Task: estimate the DFT (PBEsol) result for NbPtGe in P6$_{3}$mc, #186.
Answer: lowest zone-center optical phonon frequency (negative if imaginary) 76.27 cm-1